Relaxed structures from a DFT study of Ga on Al's site at the perfect basal screw dislocation in AlN (P63mc)

They can include metastable forms and reference structures, such as a clean host or a free molecule. Learned potentials proposed many of the starting structures, and made any amorphous part.

The defect in the dipole's cell (Al287GaN288), relaxed in r2SCAN:
576
Lattice="16.2484 -14.9327 1.5532 16.1962 14.9327 -1.5536 0 0 12.4276" pbc="T T T"
N 22.727 7.172 -0.653
Al 10.132 7.761 -0.599
Al 20.933 7.768 -0.478
N 20.938 9.666 -0.457
Al 11.935 10.238 -0.453
N 20.931 4.705 -0.371
Al 11.943 5.281 -0.386
N 11.929 7.177 -0.439
N 17.327 7.18 -0.367
Al 15.533 7.767 -0.36
N 15.534 9.661 -0.362
Al 17.328 10.253 -0.357
N 15.539 4.688 -0.28
Al 17.33 5.285 -0.291
N 17.325 12.149 -0.288
Al 15.531 12.738 -0.265
N 11.927 2.19 -0.162
Al 20.904 2.807 -0.223
N 17.318 2.198 -0.117
Al 15.529 2.791 -0.13
N 15.558 -0.296 0.121
Al 17.343 0.3 0.096
N 20.94 -0.304 0.178
Al 11.958 0.288 0.16
Al 22.699 0.324 0.24
N 3.774 2.2 0.182
Al 29.061 2.793 0.18
N 17.351 -2.783 0.29
Al 15.558 -2.194 0.266
N 25.4 2.186 0.325
N 11.963 -2.798 0.359
Al 20.954 -2.202 0.381
N 10.2 -0.309 0.353
Al 10.177 -2.195 0.504
Al 7.442 2.788 0.518
N 10.163 -5.27 0.625
Al 22.756 -4.679 0.62
N 22.743 -2.782 0.589
N 7.44 4.684 0.58
Al 25.447 5.276 0.605
N 26.385 -5.274 0.929
Al 6.535 -4.673 0.932
N 9.215 7.171 0.939
Al 23.643 7.765 0.875
N 6.522 -2.774 0.961
Al 26.399 -2.209 1.042
Al 23.665 2.789 1.039
N 23.662 4.686 0.976
Al 9.225 5.271 0.952
N 20.023 7.185 1.093
Al 12.837 7.763 1.122
N 12.84 9.655 1.109
Al 20.026 10.252 1.114
N 28.187 -2.804 1.194
Al 4.732 -2.2 1.172
N 26.438 -0.325 1.153
N 9.178 2.186 1.236
N 12.848 4.686 1.195
Al 20.023 5.291 1.182
N 14.632 7.176 1.194
Al 18.228 7.77 1.178
N 18.231 9.665 1.188
Al 14.633 10.249 1.192
Al 6.481 0.323 1.304
N 18.231 4.696 1.27
Al 14.639 5.28 1.258
N 14.632 12.144 1.272
Al 18.226 12.738 1.273
N 4.72 -0.303 1.373
N 31.779 -0.297 1.435
Al 28.186 0.289 1.388
N 14.627 2.195 1.441
N 19.999 2.199 1.374
Al 12.839 2.792 1.378
Al 18.217 2.797 1.412
Al 1.12 0.3 1.46
N 14.652 -12.738 1.67
Al 18.241 -12.136 1.697
N 12.874 -0.303 1.73
N 18.249 -0.295 1.675
Al 14.652 0.295 1.656
Al 20.032 0.307 1.687
N 28.147 2.189 1.719
N 18.256 -10.237 1.84
N 14.66 -2.788 1.836
Al 18.253 -2.194 1.835
Al 4.682 2.806 1.778
N 12.874 -10.245 1.916
Al 14.665 -9.652 1.852
Al 20.048 -9.642 1.927
N 14.658 -7.756 1.916
Al 18.254 -7.163 1.931
N 18.257 -5.268 1.921
Al 14.66 -4.683 1.917
N 20.044 -2.785 1.936
Al 12.867 -2.199 1.884
N 23.688 -0.314 1.926
Al 9.222 0.272 1.899
N 6.436 2.176 1.938
Al 26.374 2.804 1.89
N 20.048 -7.749 2.016
Al 12.864 -7.166 1.987
N 12.867 -5.275 2
Al 20.053 -4.681 1.994
N 9.238 -2.779 2.102
N 26.381 4.692 2.108
Al 6.505 5.27 2.123
N 9.24 -7.757 2.17
Al 23.669 -7.171 2.234
N 23.676 -5.267 2.201
Al 9.248 -4.679 2.195
Al 23.675 -2.202 2.155
N 7.454 -5.265 2.461
Al 25.471 -4.682 2.467
Al 7.455 -2.19 2.503
Al 22.728 5.274 2.54
N 22.727 7.173 2.453
Al 10.132 7.761 2.508
N 25.462 -2.78 2.557
N 10.156 4.682 2.553
Al 20.933 7.768 2.629
N 3.821 -2.784 2.726
N 7.502 -0.295 2.711
N 22.666 2.173 2.728
N 20.932 4.703 2.735
Al 11.943 5.281 2.721
N 11.929 7.176 2.668
N 17.327 7.18 2.74
Al 15.532 7.767 2.747
N 15.534 9.661 2.745
N 20.938 9.666 2.65
Al 11.934 10.24 2.655
Al 17.328 10.253 2.75
Al 29.087 -2.201 2.777
Ga 25.451 0.283 2.755
Al 10.152 2.796 2.778
N 15.539 4.688 2.827
Al 17.33 5.285 2.815
N 17.324 12.149 2.819
Al 15.531 12.738 2.842
N 29.09 -0.302 2.932
N 11.927 2.19 2.945
Al 20.909 2.804 2.885
N 2.025 -0.296 2.987
Al 3.807 0.309 2.975
Al 30.872 0.294 3.006
N 17.317 2.198 2.989
Al 15.529 2.791 2.977
N 17.342 -12.735 3.227
Al 15.554 -12.141 3.24
N 15.558 -0.296 3.227
Al 17.343 0.3 3.203
N 20.943 -0.302 3.291
Al 11.958 0.288 3.267
N 3.774 2.2 3.289
Al 29.06 2.795 3.287
N 15.564 -10.244 3.39
Al 17.355 -9.648 3.401
N 17.351 -2.783 3.397
Al 15.559 -2.194 3.373
Al 22.709 0.319 3.359
N 25.402 2.244 3.445
N 20.956 -10.229 3.481
Al 11.97 -9.646 3.496
N 11.956 -7.752 3.548
N 17.353 -7.752 3.476
Al 15.559 -7.165 3.47
N 15.561 -5.27 3.471
Al 17.355 -4.679 3.466
N 11.963 -2.798 3.466
Al 20.955 -2.2 3.49
N 10.2 -0.309 3.459
Al 20.959 -7.167 3.587
N 20.963 -5.269 3.565
Al 11.96 -4.69 3.561
Al 10.177 -2.195 3.611
Al 7.442 2.788 3.624
Al 10.158 -7.169 3.709
N 10.163 -5.271 3.732
Al 22.757 -4.676 3.73
N 22.745 -2.778 3.701
N 7.439 4.684 3.687
Al 25.448 5.271 3.713
N 22.753 -7.763 3.762
N 26.385 -5.274 4.037
Al 6.535 -4.673 4.039
N 9.214 7.17 4.046
Al 23.643 7.764 3.982
N 6.522 -2.774 4.068
N 23.658 4.693 4.086
Al 9.225 5.271 4.059
Al 26.396 -2.198 4.161
Al 23.66 2.798 4.151
N 20.023 7.185 4.199
Al 12.837 7.764 4.229
N 12.84 9.656 4.216
Al 20.026 10.252 4.221
N 28.184 -2.8 4.303
Al 4.732 -2.2 4.279
N 26.434 -0.314 4.35
N 9.178 2.186 4.343
N 12.848 4.686 4.302
Al 20.023 5.291 4.288
N 14.632 7.176 4.301
Al 18.228 7.77 4.285
N 18.231 9.665 4.295
Al 14.633 10.248 4.299
Al 6.481 0.323 4.411
N 18.231 4.696 4.376
Al 14.639 5.28 4.365
N 14.633 12.144 4.379
Al 18.226 12.738 4.38
N 4.72 -0.303 4.48
N 31.779 -0.296 4.541
Al 28.189 0.295 4.508
N 14.627 2.195 4.547
N 19.998 2.201 4.481
Al 12.839 2.792 4.484
Al 18.217 2.797 4.519
Al 1.12 0.3 4.566
N 14.651 -12.738 4.776
Al 18.241 -12.136 4.804
N 12.873 -0.303 4.836
N 18.248 -0.295 4.782
Al 14.652 0.295 4.763
Al 20.03 0.309 4.794
N 28.153 2.194 4.829
N 18.256 -10.237 4.947
N 14.66 -2.788 4.943
Al 18.253 -2.194 4.942
Al 4.682 2.806 4.885
N 12.873 -10.243 5.022
Al 14.665 -9.651 4.959
Al 20.048 -9.642 5.034
N 14.658 -7.755 5.023
Al 18.254 -7.163 5.038
N 18.257 -5.268 5.028
Al 14.66 -4.683 5.024
N 20.044 -2.785 5.043
Al 12.867 -2.199 4.991
Al 9.222 0.272 5.005
N 6.436 2.176 5.044
Al 26.379 2.806 5.01
N 20.049 -7.749 5.123
Al 12.864 -7.166 5.094
N 12.867 -5.274 5.107
Al 20.053 -4.681 5.101
N 23.72 -0.296 5.062
N 9.238 -2.779 5.209
N 26.38 4.69 5.224
Al 6.505 5.269 5.23
N 9.241 -7.76 5.278
Al 23.669 -7.172 5.341
N 23.676 -5.27 5.308
Al 9.248 -4.679 5.301
Al 23.676 -2.19 5.267
N 7.454 -5.266 5.568
Al 25.469 -4.683 5.575
Al 7.455 -2.19 5.61
Al 22.726 5.276 5.649
N 22.726 7.175 5.562
Al 10.132 7.761 5.615
N 25.457 -2.784 5.667
N 10.156 4.682 5.659
Al 20.932 7.768 5.736
N 3.821 -2.784 5.832
N 7.502 -0.295 5.818
N 22.659 2.18 5.835
N 20.93 4.706 5.843
Al 11.943 5.281 5.828
N 11.929 7.176 5.775
N 17.327 7.18 5.847
N 20.937 9.666 5.757
Al 11.934 10.241 5.762
Al 29.089 -2.199 5.885
Al 25.437 0.275 5.886
Al 10.152 2.796 5.885
N 15.538 4.689 5.934
Al 17.33 5.285 5.922
Al 15.533 7.767 5.853
N 15.535 9.661 5.852
Al 17.328 10.253 5.857
N 17.325 12.149 5.925
Al 15.532 12.738 5.949
N 29.099 -0.303 6.043
Al 20.904 2.808 5.992
N 2.025 -0.296 6.094
Al 3.807 0.309 6.082
Al 30.876 0.295 6.115
N 11.927 2.19 6.052
N 17.317 2.199 6.096
Al 15.529 2.791 6.084
N 17.342 -12.735 6.333
Al 15.554 -12.141 6.347
N 15.557 -0.296 6.334
Al 17.342 0.3 6.309
N 20.939 -0.302 6.397
Al 11.958 0.288 6.374
N 3.774 2.199 6.396
Al 29.064 2.794 6.397
N 15.564 -10.244 6.496
Al 17.355 -9.648 6.508
N 17.351 -2.783 6.503
Al 15.558 -2.194 6.48
Al 22.699 0.325 6.465
N 25.4 2.188 6.546
N 20.956 -10.229 6.587
Al 11.97 -9.647 6.604
N 17.353 -7.753 6.583
Al 15.559 -7.165 6.577
N 15.561 -5.27 6.578
Al 17.355 -4.679 6.573
N 11.963 -2.798 6.573
Al 20.953 -2.2 6.597
N 10.2 -0.309 6.566
N 11.956 -7.753 6.655
Al 20.959 -7.167 6.694
N 20.963 -5.269 6.672
Al 11.96 -4.69 6.668
Al 10.176 -2.195 6.717
Al 7.442 2.788 6.731
Al 10.158 -7.169 6.816
N 10.163 -5.271 6.839
Al 22.757 -4.675 6.836
N 22.743 -2.776 6.807
N 7.439 4.683 6.794
Al 25.447 5.276 6.822
N 22.752 -7.764 6.869
N 26.386 -5.274 7.143
Al 6.535 -4.673 7.146
Al 23.643 7.766 7.09
N 6.523 -2.774 7.175
N 23.661 4.688 7.191
Al 9.225 5.271 7.166
N 9.214 7.17 7.152
Al 26.398 -2.196 7.264
Al 23.663 2.792 7.255
N 20.023 7.186 7.307
Al 12.837 7.763 7.336
N 12.84 9.656 7.322
Al 20.026 10.252 7.328
N 28.185 -2.8 7.41
Al 4.732 -2.2 7.386
N 26.423 -0.311 7.421
N 9.178 2.186 7.45
N 12.848 4.686 7.408
Al 20.022 5.293 7.396
N 14.632 7.176 7.408
Al 18.228 7.77 7.392
N 18.231 9.665 7.402
Al 14.633 10.248 7.406
Al 6.481 0.323 7.518
N 18.231 4.696 7.483
Al 14.639 5.28 7.472
N 14.634 12.143 7.486
Al 18.227 12.738 7.487
N 4.72 -0.303 7.587
N 31.781 -0.297 7.65
Al 28.181 0.288 7.612
N 19.996 2.201 7.588
Al 12.839 2.792 7.591
Al 18.215 2.798 7.626
Al 1.121 0.3 7.674
N 14.626 2.195 7.654
N 14.654 -12.737 7.884
Al 18.241 -12.136 7.911
N 12.873 -0.303 7.943
N 18.247 -0.295 7.889
Al 14.652 0.295 7.87
Al 20.028 0.31 7.901
N 28.15 2.191 7.935
Al 18.252 -2.194 8.049
Al 4.682 2.806 7.992
N 12.875 -10.244 8.131
N 18.256 -10.237 8.054
Al 14.666 -9.651 8.066
Al 20.048 -9.642 8.141
N 14.658 -7.755 8.13
Al 18.254 -7.163 8.145
N 18.256 -5.268 8.135
Al 14.659 -4.683 8.131
N 14.659 -2.788 8.05
N 20.043 -2.785 8.15
Al 12.867 -2.199 8.098
Al 9.222 0.272 8.112
Al 26.374 2.798 8.108
N 20.048 -7.749 8.23
Al 12.864 -7.167 8.202
N 12.867 -5.275 8.214
Al 20.052 -4.681 8.208
N 23.724 -0.295 8.161
N 6.436 2.176 8.151
N 9.238 -2.779 8.316
N 26.378 4.684 8.328
Al 6.505 5.269 8.336
N 9.24 -7.758 8.386
Al 23.669 -7.171 8.448
N 23.676 -5.269 8.414
Al 9.248 -4.679 8.408
Al 23.677 -2.191 8.371
N 7.454 -5.264 8.675
Al 25.47 -4.682 8.68
Al 7.455 -2.19 8.716
N 22.726 7.173 8.668
Al 10.132 7.76 8.721
N 25.459 -2.782 8.771
N 10.156 4.682 8.766
Al 22.727 5.273 8.755
Al 20.933 7.768 8.843
N 3.822 -2.784 8.94
N 7.502 -0.295 8.925
N 22.659 2.177 8.939
N 20.93 4.705 8.95
Al 11.943 5.281 8.935
N 11.929 7.176 8.882
N 20.938 9.666 8.864
Al 11.934 10.24 8.868
Al 29.089 -2.2 8.992
Al 25.444 0.272 8.976
Al 10.152 2.796 8.992
N 15.538 4.689 9.041
Al 17.329 5.285 9.029
N 17.327 7.18 8.954
Al 15.533 7.767 8.96
N 15.535 9.661 8.958
Al 17.328 10.253 8.964
N 17.325 12.149 9.032
N 29.097 -0.304 9.147
Al 20.904 2.807 9.098
Al 15.533 12.738 9.056
N 2.027 -0.296 9.201
Al 3.808 0.309 9.189
Al 30.875 0.294 9.221
N 11.928 2.19 9.159
N 17.316 2.198 9.203
Al 15.528 2.791 9.191
N 17.343 -12.735 9.441
N 15.557 -0.296 9.441
Al 17.341 0.3 9.416
Al 15.556 -12.141 9.455
N 20.941 -0.303 9.501
Al 11.958 0.288 9.481
N 3.774 2.2 9.503
Al 29.061 2.792 9.502
N 15.565 -10.244 9.604
Al 17.356 -9.648 9.615
N 17.351 -2.783 9.61
Al 15.558 -2.194 9.587
Al 22.703 0.323 9.567
N 25.4 2.186 9.648
N 20.956 -10.229 9.694
Al 11.969 -9.65 9.711
N 17.353 -7.753 9.69
Al 15.559 -7.165 9.684
N 15.561 -5.271 9.685
Al 17.354 -4.679 9.679
N 11.963 -2.798 9.68
Al 20.953 -2.201 9.703
N 10.2 -0.309 9.673
N 11.955 -7.754 9.762
Al 20.959 -7.167 9.801
N 20.963 -5.269 9.779
Al 11.96 -4.69 9.775
Al 10.176 -2.195 9.824
Al 7.442 2.788 9.838
Al 10.158 -7.168 9.923
N 10.163 -5.27 9.946
Al 22.757 -4.676 9.942
N 22.744 -2.776 9.912
N 7.44 4.684 9.901
Al 25.447 5.274 9.927
N 22.752 -7.764 9.976
N 26.386 -5.275 10.249
Al 23.643 7.765 10.196
Al 6.535 -4.673 10.253
N 6.523 -2.774 10.282
N 23.662 4.686 10.297
Al 9.225 5.271 10.273
N 9.215 7.17 10.259
Al 26.398 -2.199 10.368
Al 23.663 2.79 10.36
N 20.023 7.186 10.414
Al 12.837 7.763 10.442
N 12.841 9.655 10.429
Al 20.026 10.252 10.435
N 28.185 -2.8 10.516
Al 4.732 -2.2 10.493
N 26.423 -0.313 10.515
N 12.848 4.686 10.516
Al 20.022 5.292 10.503
N 14.632 7.176 10.515
Al 18.228 7.77 10.499
N 18.231 9.665 10.509
Al 14.634 10.248 10.513
Al 6.481 0.323 10.625
N 9.178 2.186 10.557
N 18.231 4.696 10.59
Al 14.639 5.28 10.579
N 14.634 12.143 10.593
Al 18.227 12.738 10.594
N 4.72 -0.303 10.694
Al 28.181 0.287 10.715
N 19.996 2.2 10.694
Al 12.839 2.792 10.698
Al 18.216 2.798 10.733
N 31.782 -0.297 10.755
Al 1.121 0.3 10.78
N 14.627 2.195 10.762
N 14.653 -12.738 10.991
Al 18.242 -12.136 11.018
N 18.247 -0.296 10.995
Al 14.652 0.295 10.977
Al 20.028 0.309 11.006
N 28.149 2.189 11.041
N 12.873 -0.303 11.05
Al 4.682 2.806 11.099
N 12.874 -10.245 11.237
N 18.257 -10.237 11.161
Al 14.665 -9.652 11.173
Al 20.048 -9.642 11.248
N 14.658 -7.756 11.236
N 18.256 -5.268 11.241
Al 14.659 -4.683 11.238
N 14.659 -2.788 11.157
Al 12.867 -2.198 11.205
Al 18.253 -2.195 11.156
Al 9.222 0.272 11.219
Al 26.374 2.8 11.212
N 20.048 -7.749 11.337
Al 12.863 -7.167 11.308
Al 18.254 -7.163 11.251
N 12.867 -5.275 11.321
Al 20.052 -4.682 11.315
N 20.043 -2.786 11.256
N 23.722 -0.295 11.261
N 6.436 2.176 11.258
N 9.238 -2.779 11.423
N 26.379 4.685 11.433
Al 6.505 5.27 11.444
N 9.241 -7.759 11.492
N 23.675 -5.271 11.52
Al 9.248 -4.679 11.515
Al 23.676 -2.192 11.477
Al 23.669 -7.173 11.554
N 7.454 -5.265 11.782
Al 25.469 -4.685 11.785
Al 7.455 -2.189 11.824
N 25.458 -2.786 11.874
N 10.156 4.682 11.873
Al 22.728 5.272 11.862
N 3.821 -2.784 12.047
N 7.502 -0.294 12.032
N 22.659 2.178 12.045
Al 29.09 -2.201 12.098
Al 25.441 0.276 12.064
Al 10.152 2.796 12.099
N 2.026 -0.296 12.308
N 29.101 -0.305 12.25
Al 3.807 0.309 12.296
Al 30.877 0.295 12.326
N 17.343 -12.735 12.548
Al 15.555 -12.141 12.561
N 15.564 -10.244 12.71
Al 17.356 -9.648 12.722
N 20.956 -10.229 12.801
Al 11.969 -9.649 12.817
N 17.353 -7.753 12.797
Al 15.559 -7.165 12.79
N 15.561 -5.271 12.792
Al 17.355 -4.679 12.786
N 11.955 -7.754 12.869
Al 20.958 -7.168 12.908
N 20.962 -5.27 12.886
Al 11.961 -4.69 12.881
Al 10.158 -7.168 13.029
N 22.753 -7.763 13.083
